First-principles data

formula  space group  functional  surface energy γ [J/m2]
trigonal LiPdCu (11-20)  P3m1  DFT-r2SCAN  1.21